Relaxed structures from a DFT study of these cases:
- C on O's site with added H near the interface of amorphous SiO2 on amorphous InGaZnO4 (model 2)
- C on O's site near the interface of amorphous SiO2 on amorphous InGaZnO4 (model 2)

They can include metastable forms and reference structures, such as a clean host or a free molecule. Learned potentials proposed many of the starting structures, and made any amorphous part.

A periodic cell (CGa20In20O149Si35Zn20, charge +2, net moment 2 μB), relaxed in r2SCAN:
245
Lattice="11 0 0 0 11 0 0 0 26.7144" pbc="T T T"
In 8.405 5.77 0.033
In 0 9.045 0.075
Zn 9.031 1.159 0.219
O 6.988 1.445 0.184
O 3.545 9.054 0.172
O 7.266 3.941 0.522
Zn 10.778 3.525 0.577
O 6.718 6.873 0.73
Zn 5.886 0.112 0.902
O 6.823 9.452 0.917
Ga 2.574 10.509 1.112
O 9.745 10.573 1.057
Zn 2.662 7.56 1.228
O 9.745 7.843 1.327
Zn 2.413 2.547 1.675
O 3.942 6.216 1.673
O 4.263 0.04 1.815
O 9.584 2.419 1.781
O 1.444 9.188 1.828
O 1.069 4.064 2.005
O 9.092 5.332 2.078
O 1.696 0.853 2.193
Zn 10.714 6.574 2.341
In 8.495 9.231 2.293
Zn 10.65 0.748 2.396
In 7.959 3.47 2.536
In 5.718 6.604 2.547
O 1.486 6.838 2.946
O 3.547 3.3 2.994
In 2.822 5.233 3.162
C 6.585 1.881 3.42
O 7.453 7.598 3.442
Ga 4.577 10.23 3.464
O 6.756 5.027 3.621
Ga 1.624 8.595 3.637
O 3.53 8.739 3.717
O 8.978 10.758 3.655
In 0.073 3.635 3.77
Ga 8.498 5.978 3.818
O 6.375 10.113 3.782
Zn 4.711 2.346 4.116
O 0.175 1.657 4.198
Zn 1.954 0.857 4.288
O 9.156 4.053 4.397
O 4.429 6.215 4.402
O 10.055 6.74 4.426
O 3.902 0.576 4.554
O 0.938 10.039 4.636
Ga 7.472 0.291 4.779
Zn 10.219 0.165 5.128
O 1.537 4.658 5.068
Zn 6.814 8.504 5.117
Ga 5.724 5.111 5.306
Ga 3.693 7.671 5.443
O 1.773 7.787 5.548
O 4.564 3.608 5.658
O 8.737 1.284 5.808
O 5.006 8.959 5.973
Ga 2.727 3.646 6.148
In 0.212 6.349 6.132
O 6.6 6.695 6.122
O 8.125 9.6 6.073
O 2.311 1.832 6.228
O 6.241 0.909 6.298
In 9.047 3.281 6.422
O 7.045 4.206 6.376
Ga 1.096 9.472 6.478
In 4.367 10.975 6.56
O 0.003 10.984 6.929
O 3.946 6.637 7.022
O 9.527 5.317 7.113
Zn 6.108 2.717 7.241
Ga 7.718 5.792 7.313
O 2.686 9.89 7.29
Ga 0.889 1.509 7.416
O 10.81 8.343 7.408
Zn 7.909 0.495 7.502
O 10.871 3.034 7.456
Zn 5.516 7.708 7.53
Ga 8.98 8.873 7.529
O 2.761 4.117 7.916
O 7.969 2.365 8.174
O 1.032 6.115 8.178
O 8.159 7.419 8.312
Ga 2.932 5.975 8.378
O 4.416 0.646 8.594
Zn 0.038 4.497 8.742
O 8.378 10.129 8.793
Zn 3.355 2.506 8.851
O 5.359 3.089 8.982
O 7.158 5.257 9.05
O 5.392 8.786 9.035
O 1.689 1.456 9.077
Ga 0.624 7.843 9.218
In 3.496 9.727 9.213
O 2.541 7.75 9.538
O 4.143 5.77 9.81
Ga 8.682 6.195 9.802
Ga 8.578 2.729 9.868
Ga 5.632 4.674 9.928
O 0.5 9.604 10.016
O 9.95 1.519 10.102
Zn 9.808 10.57 10.074
O 9.459 4.407 10.169
O 10.283 7.105 10.215
In 6.973 8.931 10.344
In 5.248 1.327 10.477
Ga 0.676 1.999 10.498
O 3.695 2.693 10.813
O 1.017 3.833 10.774
O 7.316 2.142 11.107
Ga 3.682 7.09 11.142
O 3.479 10.634 11.079
O 7.85 7.122 11.172
O 6.068 10.616 11.327
O 8.691 9.743 11.533
Ga 2.703 3.953 11.636
O 5.898 4.742 11.744
In 1.545 10.13 11.748
Zn 10.539 4.657 11.927
O 5.292 7.882 11.854
O 0.888 1.119 12.077
O 2.963 5.701 12.24
In 9.631 7.963 12.256
O 2.694 8.286 12.264
In 7.566 0.373 12.512
Zn 6.916 3.396 12.688
O 10.795 6.321 12.783
In 6.676 6.409 12.785
In 4.365 9.644 12.799
Zn 1.465 7.064 13.198
O 0.295 9.064 13.292
O 2.581 3.404 13.385
O 6.132 1.86 13.479
O 8.09 4.746 13.498
O 10.344 3.489 13.6
O 9.005 0.762 13.819
O 8.165 7.572 13.823
O 2.426 10.499 13.791
In 0.934 2.098 13.889
O 5.637 10.498 14.17
In 3.444 5.053 14.279
O 5.258 6.207 14.393
Si 1.123 9.859 14.487
Si 9.169 4.117 14.572
Si 5.593 1.012 14.769
O 0.16 0.082 14.986
Si 9.513 0.011 15.129
O 2.156 6.506 15.066
O 4.125 1.515 15.237
O 8.931 9.527 15.281
O 8.29 3.042 15.405
Si 8.16 8.122 15.351
O 4.015 8.236 15.575
O 1.632 2.51 15.715
O 9.837 5.051 15.733
Si 5.285 7.228 15.694
O 1.424 8.913 15.747
O 6.59 8.137 15.774
O 6.589 1.183 16.043
Si 2.516 7.769 16.051
Si 3.148 2.408 16.151
O 3.874 3.974 16.154
O 9.179 0.808 16.479
Si 7.981 1.887 16.492
O 8.888 7.28 16.498
O 5.07 6.22 16.939
Si 9.387 5.863 17.076
Si 4.639 4.744 17.433
O 2.56 7.522 17.625
O 3.141 1.937 17.676
O 5.907 3.89 17.859
O 8.198 5.106 17.867
O 7.989 2.459 17.994
O 10.541 6.163 18.164
O 0.731 0.778 18.425
Si 7.395 3.862 18.51
O 3.619 4.834 18.651
Si 2.002 1.764 18.808
Si 2.569 7.92 19.201
O 1.389 3.184 19.269
O 9.851 9.774 19.28
O 2.983 9.457 19.463
Si 10.843 0.047 19.586
Si 10.845 6.547 19.721
O 1.116 7.535 19.763
O 2.881 1.078 19.987
O 3.636 7.041 20.015
O 7.38 3.896 20.117
Si 3.788 5.45 20.154
O 9.918 1.131 20.385
O 0.122 5.15 20.514
O 9.678 7.419 20.451
Si 2.55 10.598 20.541
Si 9.281 8.982 20.625
O 0.952 10.5 20.648
Si 1.254 3.992 20.666
O 5.254 5.237 20.721
O 2.652 4.732 21.041
O 7.69 9.042 20.993
Si 6.504 4.468 21.358
Si 9.393 0.581 21.826
O 0.981 2.869 21.8
O 7.771 0.533 21.943
O 9.815 9.966 21.866
O 3.182 10.469 21.996
O 7.361 5.505 22.223
Si 7.234 10.006 22.246
O 5.903 3.266 22.257
O 5.643 9.875 22.344
O 10.049 1.502 22.979
Si 4.393 10.619 23.026
Si 0.469 2.26 23.192
O 4.859 1.122 23.375
O 9.627 4.964 23.396
O 8.872 7.392 23.389
Si 8.277 5.876 23.494
Si 5.32 2.64 23.602
O 7.823 9.702 23.742
O 1.403 1.215 24.041
O 3.976 3.392 24.186
O 0.489 3.472 24.256
O 0.944 6.016 24.28
Si 8.883 8.662 24.391
O 3.897 9.945 24.408
Si 10.791 4.893 24.485
O 6.467 2.795 24.758
O 3.218 7.368 24.827
O 7.547 5.617 24.888
O 10.297 9.22 24.874
Si 2.054 6.387 25.395
Si 4.01 8.675 25.382
O 5.593 8.333 25.467
Si 1.23 1.266 25.658
Si 3.479 3.546 25.709
O 8.186 8.137 25.804
O 2.751 4.971 25.925
O 10.248 4.918 26.046
O 10.811 1.822 26.225
O 2.403 2.37 26.264
O 1.546 10.814 26.294
Si 6.372 2.901 26.369
Si 6.757 8.227 26.545
O 1.294 7.158 26.605
O 4.771 3.196 26.681

A periodic cell (CGa20In20O149Si35Zn20, charge +4), relaxed in r2SCAN:
245
Lattice="11 0 0 0 11 0 0 0 26.7144" pbc="T T T"
In 0.164 9.334 0.058
O 3.768 9.255 0.165
Zn 0.028 4.123 0.656
O 6.731 6.716 0.654
O 9.863 0.183 0.786
O 6.712 1.615 0.819
O 6.904 9.408 0.844
Zn 5.79 10.927 0.756
Ga 2.786 10.735 1.139
Zn 2.721 7.792 1.185
Zn 2.618 2.85 1.591
O 3.76 6.313 1.71
O 9.947 8.538 1.661
O 9.867 2.814 1.79
O 9.184 5.51 1.754
O 1.553 9.501 1.753
O 4.399 0.085 1.974
Zn 0.08 1.208 1.98
In 8.58 9.966 1.972
O 1.318 4.23 2.147
O 1.999 1.171 2.217
Zn 10.557 6.839 2.209
In 5.647 6.107 2.351
In 8.038 2.349 2.623
O 4.04 3.621 2.808
C 5.293 3.865 2.758
O 1.336 7.133 2.805
O 6.04 2.933 3.272
In 2.615 5.557 3.301
O 8.381 0.435 3.428
Ga 8.552 5.598 3.562
Ga 1.503 8.815 3.56
Ga 4.577 10.181 3.577
In 10.892 3.86 3.714
O 7.154 6.726 3.663
O 3.382 8.803 3.763
O 6.336 9.866 3.94
O 0.159 1.836 4.027
O 8.705 3.774 4.14
O 10.252 6.002 4.172
Zn 1.912 0.984 4.31
O 4.312 6.254 4.439
O 3.793 0.521 4.614
O 0.725 10.149 4.617
Zn 4.888 2.145 4.779
Zn 10.185 0.476 4.975
Zn 6.722 8.182 4.999
O 1.459 4.709 5.07
Ga 7.355 10.998 5.152
Ga 3.524 7.742 5.441
O 1.616 7.827 5.523
O 4.187 3.693 5.662
O 8.632 1.245 5.858
Ga 5.124 5.295 5.902
O 8.096 9.375 5.883
O 5.984 1.054 6.059
In 0.119 6.328 6.146
O 4.806 8.952 6.085
O 2.157 1.813 6.223
Ga 2.437 3.646 6.262
O 6.35 6.75 6.336
In 8.867 3.331 6.358
O 6.706 4.221 6.416
Ga 0.882 9.506 6.466
In 4.179 10.929 6.644
O 9.278 5.361 6.749
O 10.795 0.074 6.935
O 3.841 6.438 6.968
Ga 7.56 5.768 7.346
O 10.663 8.314 7.335
O 2.442 9.912 7.336
Zn 6.224 2.551 7.448
O 10.796 3.087 7.359
Ga 0.798 1.522 7.469
Ga 8.821 8.807 7.514
Zn 5.349 7.787 7.64
Zn 8.95 0.696 7.79
O 2.532 4.086 8.049
O 8.071 2.414 8.178
O 0.873 6.071 8.16
O 8.078 7.352 8.343
Ga 2.815 5.966 8.455
O 4.319 0.575 8.615
O 8.44 10.12 8.726
Zn 3.293 2.483 8.926
Zn 0.205 4.331 8.876
O 1.606 1.415 9.093
O 5.314 3.008 9.052
O 7.152 5.148 9.089
Ga 0.521 7.803 9.212
O 5.196 8.727 9.194
In 3.284 9.717 9.275
O 2.433 7.654 9.461
O 4.152 5.767 9.794
Ga 8.638 6.14 9.846
Ga 8.551 2.729 9.94
O 9.898 1.409 9.964
Ga 5.601 4.596 9.975
O 0.499 9.575 9.994
O 9.466 4.369 10.197
O 10.184 7.129 10.231
Zn 9.731 10.396 10.194
In 5.172 1.275 10.528
In 6.774 8.782 10.535
Ga 0.604 1.868 10.553
O 0.955 3.722 10.792
O 3.599 2.583 10.883
O 7.308 2.078 11.14
O 3.377 10.581 11.143
Ga 3.688 6.989 11.205
O 7.771 6.997 11.234
O 5.976 10.571 11.371
O 8.57 9.624 11.573
Ga 2.638 3.837 11.713
O 5.855 4.656 11.784
In 1.457 10.041 11.815
Zn 10.493 4.561 12.002
O 5.261 7.814 11.96
O 0.743 1.018 12.141
O 2.637 8.186 12.232
O 2.952 5.592 12.264
In 9.557 7.851 12.329
In 7.471 0.282 12.585
Zn 6.898 3.316 12.728
O 10.744 6.232 12.806
In 6.638 6.281 12.888
In 4.261 9.58 12.886
Zn 1.425 6.951 13.199
O 0.232 8.977 13.317
O 6.098 1.798 13.515
O 2.443 3.341 13.456
O 10.287 3.389 13.646
O 8.045 4.653 13.578
O 2.364 10.378 13.844
O 8.94 0.632 13.865
O 8.101 7.478 13.88
In 0.855 1.999 13.989
O 5.603 10.441 14.187
In 3.371 4.947 14.355
O 5.188 6.105 14.449
Si 1.05 9.751 14.54
Si 9.145 4.039 14.648
Si 5.559 0.952 14.809
O 0.102 10.989 15.021
O 2.079 6.413 15.076
O 4.087 1.461 15.242
Si 9.453 10.891 15.181
O 8.911 9.393 15.34
Si 8.078 8.023 15.412
O 8.309 2.954 15.504
O 3.923 8.165 15.553
Si 5.198 7.166 15.724
O 1.601 2.387 15.806
O 9.847 5.003 15.762
O 6.495 8.088 15.782
O 1.328 8.799 15.794
O 6.555 1.109 16.078
Si 2.441 7.667 16.07
Si 3.125 2.311 16.216
O 3.816 3.896 16.236
O 9.128 0.678 16.533
Si 7.954 1.78 16.559
O 8.722 7.137 16.569
O 4.949 6.188 16.985
Si 9.431 5.805 17.126
Si 4.702 4.658 17.447
O 6.091 3.905 17.587
O 2.529 7.397 17.636
O 3.197 1.788 17.721
O 8.422 4.946 18.041
O 7.968 2.312 18.077
O 10.613 6.274 18.127
O 0.757 0.722 18.483
Si 7.433 3.768 18.499
O 3.913 4.58 18.825
Si 2.058 1.666 18.86
Si 2.663 7.791 19.207
O 1.486 3.124 19.255
O 3.07 9.334 19.447
O 9.825 9.785 19.372
Si 10.898 6.524 19.717
Si 10.894 10.991 19.653
O 3.81 6.921 19.927
O 1.251 7.389 19.862
O 2.897 0.954 20.057
O 7.174 3.823 20.076
Si 3.87 5.351 20.259
O 0.058 5.058 20.419
O 10.086 1.097 20.549
O 9.776 7.413 20.501
Si 2.595 10.438 20.541
Si 1.249 3.974 20.607
O 1.003 10.309 20.631
Si 9.357 8.96 20.727
O 2.575 4.796 21.027
O 7.779 9.036 21.137
O 5.152 5.084 21.163
Si 6.593 4.447 21.44
O 1.011 2.867 21.767
Si 9.581 0.535 21.986
O 7.57 5.602 21.992
O 9.929 9.906 21.997
O 3.209 10.23 22.011
O 7.961 0.542 22.135
O 5.752 10.013 22.359
Si 7.344 10.035 22.358
O 6.414 3.271 22.551
O 4.629 1.304 22.926
Si 4.428 10.703 22.927
O 10.29 1.425 23.157
Si 0.635 2.343 23.215
O 9.753 5.051 23.316
Si 8.381 5.934 23.336
O 9.012 7.439 23.408
Si 5.419 2.538 23.558
O 7.837 9.663 23.884
O 1.726 1.483 24.095
O 4.292 3.586 24.139
O 0.598 3.614 24.213
O 1.114 6.171 24.179
Si 10.946 5.062 24.37
Si 8.966 8.659 24.458
O 4.169 10.219 24.463
O 7.503 5.597 24.639
O 3.276 7.69 24.717
O 6.239 1.996 24.897
O 10.343 9.312 24.941
Si 2.188 6.638 25.289
Si 4.183 8.873 25.345
O 5.708 8.324 25.452
Si 3.897 3.925 25.648
Si 1.687 1.636 25.699
O 3.022 5.271 25.801
O 10.397 5.186 25.926
O 8.333 7.992 25.872
O 1.855 0.151 26.315
O 2.948 2.658 26.292
Si 6.552 2.719 26.305
O 0.402 2.311 26.449
O 8.051 3.357 26.402
In 8.358 5.537 26.473
O 1.402 7.385 26.514
Si 6.857 8.108 26.535
Zn 9.466 1.92 26.593
O 5.288 3.777 26.565

A periodic cell (CGa20In20O149Si35Zn20, charge +3, net moment 1 μB), relaxed in r2SCAN:
245
Lattice="11 0 0 0 11 0 0 0 26.7144" pbc="T T T"
In 0.144 9.331 0.051
O 3.769 9.264 0.147
O 6.723 6.684 0.622
Zn 10.988 4.106 0.669
Zn 5.767 10.882 0.745
O 9.861 0.148 0.795
O 6.66 1.575 0.783
O 6.892 9.368 0.851
Ga 2.771 10.741 1.138
Zn 2.712 7.804 1.188
Zn 2.586 2.855 1.588
O 9.935 8.495 1.618
O 9.189 5.482 1.741
O 3.757 6.332 1.707
O 1.55 9.494 1.749
O 9.869 2.79 1.796
O 4.386 0.067 1.977
Zn 0.056 1.179 2.011
In 8.575 9.923 1.998
O 1.301 4.24 2.144
O 1.982 1.17 2.207
Zn 10.556 6.822 2.216
In 5.644 6.1 2.337
In 8.03 2.322 2.654
O 3.995 3.639 2.81
C 5.255 3.875 2.757
O 1.333 7.13 2.819
O 5.994 2.948 3.275
In 2.615 5.554 3.297
O 8.419 0.397 3.468
Ga 8.544 5.578 3.545
O 7.155 6.727 3.636
Ga 1.497 8.814 3.563
Ga 4.568 10.175 3.583
In 10.893 3.853 3.727
O 3.373 8.798 3.769
O 6.327 9.864 3.952
O 0.162 1.826 4.051
O 8.702 3.768 4.158
O 10.232 6.011 4.18
Zn 1.903 0.976 4.316
O 4.308 6.254 4.447
O 3.78 0.525 4.607
O 0.722 10.143 4.624
Zn 4.88 2.147 4.777
Zn 10.148 0.454 4.952
Zn 6.75 8.172 4.974
O 1.457 4.711 5.087
Ga 7.341 10.996 5.168
Ga 3.519 7.743 5.444
O 1.612 7.829 5.547
O 4.186 3.69 5.681
O 8.616 1.248 5.877
Ga 5.123 5.299 5.906
O 8.083 9.371 5.908
O 5.965 1.058 6.072
In 0.116 6.325 6.145
O 4.774 8.97 6.1
O 2.172 1.799 6.253
Ga 2.434 3.639 6.27
O 6.361 6.764 6.33
In 8.885 3.336 6.365
O 6.7 4.237 6.434
Ga 0.87 9.502 6.471
In 4.145 10.95 6.641
O 9.289 5.364 6.811
O 10.777 0.068 6.941
O 3.853 6.441 6.981
Zn 6.226 2.556 7.443
O 10.806 3.077 7.384
Ga 7.554 5.773 7.356
O 10.657 8.315 7.366
O 2.416 9.93 7.36
Ga 0.794 1.503 7.478
Ga 8.815 8.805 7.529
Zn 5.358 7.812 7.625
Zn 8.925 0.687 7.782
O 2.527 4.082 8.062
O 8.071 2.416 8.191
O 0.89 6.083 8.174
O 8.057 7.365 8.375
Ga 2.825 5.96 8.457
O 4.316 0.575 8.625
O 8.426 10.117 8.75
Zn 3.291 2.476 8.927
Zn 0.223 4.334 8.868
O 1.604 1.406 9.108
O 5.32 3.002 9.062
O 7.155 5.147 9.106
Ga 0.527 7.799 9.215
O 5.196 8.721 9.201
In 3.289 9.719 9.274
O 2.45 7.651 9.495
O 4.151 5.752 9.804
Ga 8.557 2.737 9.942
Ga 8.644 6.138 9.85
O 9.897 1.413 9.999
Ga 5.603 4.592 9.98
O 0.507 9.569 10.009
O 9.47 4.374 10.215
O 10.193 7.124 10.245
Zn 9.747 10.402 10.186
In 5.174 1.271 10.522
In 6.801 8.791 10.506
Ga 0.606 1.878 10.56
O 0.961 3.73 10.803
O 3.599 2.58 10.891
O 7.316 2.086 11.15
O 3.387 10.586 11.147
Ga 3.68 7.007 11.184
O 7.781 7.004 11.241
O 5.99 10.57 11.375
O 8.588 9.632 11.576
Ga 2.647 3.849 11.707
O 5.848 4.658 11.796
In 1.468 10.048 11.82
O 5.263 7.816 11.95
Zn 10.498 4.575 11.998
O 0.753 1.025 12.15
O 2.645 8.198 12.248
O 2.95 5.607 12.26
In 9.564 7.855 12.327
In 7.503 0.302 12.557
Zn 6.895 3.321 12.73
O 10.743 6.236 12.83
In 6.634 6.294 12.878
In 4.281 9.587 12.869
Zn 1.428 6.96 13.189
O 0.236 8.986 13.327
O 6.12 1.789 13.519
O 2.455 3.354 13.456
O 10.289 3.393 13.647
O 8.04 4.657 13.59
O 8.942 0.633 13.877
O 8.101 7.484 13.884
O 2.371 10.39 13.852
In 0.865 2.01 13.984
O 5.59 10.434 14.206
In 3.382 4.966 14.339
O 5.196 6.12 14.457
Si 1.058 9.76 14.543
Si 9.145 4.04 14.646
Si 5.567 0.947 14.807
O 0.109 10.994 15.034
O 2.085 6.421 15.074
O 4.101 1.483 15.235
Si 9.461 10.891 15.187
Si 8.083 8.027 15.414
O 8.922 9.393 15.354
O 8.315 2.953 15.508
O 3.929 8.172 15.573
Si 5.206 7.177 15.732
O 1.607 2.395 15.805
O 9.85 4.999 15.765
O 6.503 8.099 15.797
O 1.336 8.809 15.801
O 6.558 1.105 16.084
Si 2.443 7.67 16.069
Si 3.133 2.326 16.205
O 3.814 3.915 16.232
O 9.132 0.677 16.541
Si 7.957 1.777 16.558
O 8.725 7.136 16.571
O 4.963 6.198 16.996
Si 9.432 5.803 17.124
Si 4.708 4.666 17.441
O 6.095 3.905 17.567
O 2.519 7.383 17.634
O 3.207 1.798 17.711
O 8.422 4.948 18.044
O 7.969 2.312 18.077
O 10.617 6.269 18.124
O 0.763 0.726 18.465
Si 7.429 3.769 18.49
Si 2.065 1.671 18.844
O 3.93 4.582 18.825
O 1.493 3.13 19.239
Si 2.657 7.79 19.199
O 9.833 9.782 19.349
O 3.064 9.336 19.425
Si 10.895 10.994 19.631
Si 10.899 6.521 19.714
O 3.806 6.928 19.922
O 1.248 7.39 19.863
O 2.902 0.954 20.039
O 7.151 3.823 20.063
Si 3.873 5.358 20.256
O 0.062 5.055 20.414
O 10.081 1.099 20.52
O 9.774 7.414 20.487
Si 2.596 10.44 20.524
Si 1.254 3.97 20.598
O 1.004 10.317 20.612
Si 9.358 8.964 20.709
O 2.578 4.796 21.017
O 7.78 9.044 21.109
O 5.154 5.109 21.165
Si 6.587 4.449 21.435
O 1.023 2.849 21.744
Si 9.58 0.541 21.962
O 7.581 5.591 21.976
O 9.931 9.914 21.971
O 3.211 10.22 21.988
O 7.96 0.546 22.106
O 5.752 10.021 22.327
Si 7.344 10.039 22.337
O 6.391 3.269 22.532
O 4.612 1.303 22.897
Si 4.427 10.7 22.909
O 10.287 1.435 23.127
Si 0.64 2.341 23.2
O 9.766 5.057 23.296
Si 8.389 5.929 23.324
O 8.999 7.441 23.381
Si 5.396 2.537 23.544
O 7.837 9.666 23.857
O 1.715 1.47 24.082
O 4.266 3.579 24.122
O 0.622 3.625 24.175
O 1.11 6.178 24.174
Si 10.95 5.061 24.362
Si 8.957 8.655 24.444
O 4.172 10.209 24.438
O 7.512 5.583 24.622
O 3.273 7.689 24.703
O 6.222 1.992 24.866
O 10.337 9.303 24.918
Si 2.186 6.64 25.286
Si 4.182 8.87 25.333
O 5.706 8.316 25.437
Si 3.877 3.915 25.637
Si 1.663 1.629 25.691
O 3.019 5.271 25.788
O 8.32 7.987 25.846
O 10.391 5.167 25.91
O 1.844 0.146 26.306
O 2.92 2.657 26.277
Si 6.527 2.69 26.293
O 0.367 2.306 26.406
O 8.027 3.328 26.393
O 5.27 3.762 26.543
In 8.347 5.497 26.469
O 1.404 7.388 26.507
Si 6.852 8.088 26.524
Zn 9.442 1.887 26.623

A periodic cell (CGa20In20O149Si35Zn20, charge +1, net moment 3 μB), relaxed in r2SCAN:
245
Lattice="11 0 0 0 11 0 0 0 26.7144" pbc="T T T"
Zn 9.229 1.751 0.069
In 0.008 9.31 0.095
O 3.787 9.293 0.063
O 6.429 1.184 0.359
Zn 5.477 10.589 0.517
O 6.692 6.563 0.581
Zn 10.87 3.976 0.724
O 9.736 0.035 0.888
O 6.722 9.163 0.952
Zn 2.656 7.798 1.182
Ga 2.66 10.735 1.17
Zn 2.519 2.791 1.595
O 9.842 8.419 1.635
O 3.787 6.38 1.673
O 9.188 5.397 1.782
O 1.515 9.42 1.757
O 4.297 0.027 1.944
O 9.761 2.684 1.886
Zn 10.917 1.087 2.136
O 1.255 4.208 2.117
In 8.402 9.792 2.08
O 1.861 1.126 2.212
Zn 10.555 6.785 2.231
In 5.636 6.402 2.423
O 3.952 3.663 2.622
O 6.079 4.237 2.735
O 1.347 7.086 2.833
In 8.003 2.247 2.978
C 5.156 3.413 3.025
In 2.654 5.507 3.244
Ga 4.608 10.199 3.546
O 8.692 0.177 3.618
Ga 8.539 5.569 3.572
O 7.262 6.87 3.62
Ga 1.542 8.764 3.596
O 3.435 8.783 3.747
In 10.928 3.859 3.772
O 6.396 9.914 3.889
O 0.204 1.842 4.134
O 10.242 6.018 4.207
Zn 1.957 0.98 4.318
O 8.763 3.806 4.288
O 4.39 6.233 4.409
O 3.855 0.571 4.564
Zn 5.146 2.153 4.574
O 0.818 10.142 4.637
Zn 10.215 0.416 4.995
Zn 6.768 8.226 5.016
O 1.54 4.699 5.083
Ga 7.428 0.001 5.175
Ga 3.59 7.735 5.415
O 1.679 7.823 5.534
O 4.309 3.638 5.691
O 8.674 1.276 5.916
Ga 5.197 5.275 5.891
O 6.027 1.083 6.016
O 4.859 8.977 6.048
O 8.088 9.386 5.97
In 0.174 6.319 6.14
Ga 2.549 3.612 6.233
O 2.244 1.775 6.264
O 6.42 6.757 6.332
In 8.953 3.351 6.435
O 6.78 4.248 6.453
Ga 0.939 9.497 6.471
In 4.19 0.002 6.582
O 9.37 5.373 6.922
O 3.914 6.443 6.943
O 10.835 0.053 6.963
O 2.502 9.92 7.32
Zn 6.256 2.556 7.412
O 10.862 3.062 7.419
Ga 7.608 5.785 7.378
O 10.718 8.315 7.362
Ga 0.858 1.498 7.476
Ga 8.883 8.812 7.549
Zn 5.4 7.824 7.606
Zn 8.97 0.698 7.808
O 2.602 4.075 8.027
O 8.1 2.418 8.22
O 0.972 6.092 8.17
Ga 2.898 5.946 8.425
O 8.099 7.391 8.402
O 4.389 0.589 8.578
O 8.492 10.118 8.783
Zn 3.364 2.479 8.9
Zn 0.275 4.357 8.853
O 1.679 1.392 9.102
O 5.387 3.003 9.054
O 7.22 5.159 9.128
Ga 0.613 7.8 9.206
O 5.259 8.738 9.182
In 3.358 9.744 9.237
O 2.54 7.651 9.485
O 4.224 5.751 9.768
Ga 8.721 6.151 9.846
O 9.963 1.427 9.989
Ga 8.621 2.757 9.952
Ga 5.663 4.586 9.975
O 0.607 9.575 9.982
O 9.537 4.392 10.215
O 10.28 7.131 10.241
Zn 9.855 10.416 10.184
In 6.912 8.822 10.442
In 5.216 1.253 10.506
Ga 0.676 1.896 10.536
O 1.019 3.748 10.784
O 3.65 2.592 10.87
Ga 3.746 7.043 11.121
O 3.479 10.626 11.115
O 7.396 2.112 11.174
O 7.874 7.031 11.239
O 6.082 10.565 11.393
O 8.7 9.662 11.584
Ga 2.711 3.878 11.666
O 5.87 4.671 11.803
In 1.56 10.07 11.8
O 5.336 7.816 11.908
Zn 10.566 4.606 11.974
O 0.812 1.036 12.128
O 3.002 5.644 12.211
O 2.731 8.235 12.224
In 9.645 7.876 12.318
In 7.626 0.346 12.515
Zn 6.907 3.329 12.729
In 6.697 6.326 12.838
O 10.812 6.251 12.84
In 4.401 9.612 12.806
Zn 1.505 6.989 13.134
O 0.322 8.999 13.329
O 2.523 3.384 13.425
O 6.186 1.771 13.536
O 10.338 3.421 13.632
O 8.08 4.683 13.556
O 2.45 10.425 13.834
O 9.048 0.711 13.861
In 0.927 2.043 13.935
O 8.17 7.507 13.881
In 3.483 5 14.263
O 5.628 10.408 14.254
O 5.286 6.154 14.447
Si 1.148 9.786 14.528
Si 9.176 4.057 14.606
Si 5.624 0.927 14.814
O 0.188 0.004 15.042
O 2.177 6.445 15.023
Si 9.543 10.948 15.165
O 4.16 1.471 15.256
O 8.936 9.477 15.318
Si 8.171 8.072 15.396
O 8.312 2.981 15.455
O 4.03 8.166 15.64
Si 5.308 7.171 15.747
O 1.649 2.406 15.768
O 9.861 4.997 15.755
O 1.443 8.839 15.792
O 6.611 8.081 15.851
Si 2.522 7.672 16.039
O 6.615 1.104 16.099
Si 3.174 2.345 16.172
O 3.878 3.92 16.172
O 9.213 0.742 16.52
Si 8.009 1.812 16.524
O 8.927 7.244 16.537
O 5.108 6.154 16.991
Si 9.411 5.816 17.086
Si 4.671 4.668 17.437
O 2.527 7.323 17.598
O 3.205 1.868 17.702
O 5.942 3.801 17.833
O 8.211 5.058 17.857
O 8.035 2.392 18.026
O 10.556 6.107 18.188
O 0.757 0.743 18.416
Si 7.425 3.803 18.49
O 3.678 4.737 18.68
Si 2.049 1.696 18.814
Si 2.596 7.812 19.138
O 1.461 3.131 19.265
O 2.991 9.368 19.295
O 9.825 9.765 19.29
Si 10.87 -0.001 19.565
Si 10.875 6.491 19.736
O 1.173 7.442 19.782
O 2.889 0.956 19.997
O 3.704 6.995 19.967
O 7.415 3.865 20.091
Si 3.834 5.407 20.154
O 10.039 1.103 20.435
Si 2.563 10.437 20.445
O 0.138 5.082 20.515
O 9.739 7.397 20.475
Si 1.302 3.955 20.646
O 0.972 10.337 20.562
Si 9.338 8.959 20.658
O 5.277 5.189 20.766
O 2.672 4.733 21.04
O 7.757 9.034 21.041
Si 6.59 4.48 21.335
O 1.062 2.819 21.768
Si 9.528 0.552 21.879
O 9.899 9.927 21.904
O 3.187 10.128 21.884
O 7.91 0.543 22
O 7.479 5.597 22.063
O 5.724 10.02 22.23
O 6.111 3.293 22.311
Si 7.315 10.034 22.268
O 4.473 1.252 22.805
Si 4.378 10.644 22.821
O 10.202 1.461 23.038
Si 0.582 2.306 23.2
O 9.686 5.019 23.328
Si 5.229 2.537 23.403
Si 8.325 5.914 23.395
O 8.938 7.424 23.405
O 7.808 9.674 23.783
O 1.573 1.371 24.098
O 4.068 3.502 24.052
O 0.569 3.584 24.173
O 1.011 6.13 24.216
O 4.139 10.098 24.327
Si 10.863 4.999 24.409
Si 8.903 8.667 24.443
O 6.209 2.066 24.604
O 7.471 5.569 24.699
O 3.213 7.602 24.699
O 10.29 9.31 24.905
Si 2.115 6.571 25.312
Si 4.151 8.788 25.266
O 5.671 8.226 25.398
Si 3.734 3.798 25.599
Si 1.48 1.545 25.711
O 2.934 5.191 25.787
O 8.265 8.06 25.846
O 10.293 5.056 25.945
Si 6.375 2.494 26.157
O 1.71 0.067 26.328
O 2.737 2.584 26.251
O 0.16 2.201 26.384
O 7.849 3.161 26.456
O 5.126 3.569 26.451
O 1.357 7.347 26.522
Si 6.806 7.985 26.515
In 8.238 5.273 26.565
